DFT results

SnGe2SeTe2 [P3m1], (11-20) surface, film 6.4 angstroms in thickness
functional: PBE
remark: doubtful: the cell's symmetry or starting geometry may have kept it from a lower structure
EA: 4.23 eV

PtS2 (platinum disulphide), neutral Pt vacancy in a sheet, +2% in-plane biaxial strain, 36-atom supercell
functional: HSE06
EA: 4.81 eV

Cd3STe2 [I-4m2], (100) surface, film 9.1 angstroms in thickness
functional: LDA
EA: 4.52 eV

MgCdSe2 [I-42d], (110) surface, film 8.5 angstroms in thickness
functional: PBE+D3
EA: 3.94 eV

Ag2Se (disilver selenide) [P212121], (100) surface, film 9.0 angstroms in thickness
functional: HSE03
EA: 4.07 eV

Ge (germanium), (111) surface, slab thickness 6.6 Å, H-passivated
functional: LDA
EA: 3.30 eV

zincblende gallium mononitride, (110) surface, film 7.9 angstroms in thickness
functional: PBE
EA: 4.16 eV
experiment: GaN (wurtzite, P63mc): electron affinity = 4.1 eV (298 K)

NaMgAs [P4/nmm], (001) surface, 21.6 Å film
functional: HSE03
EA: 1.77 eV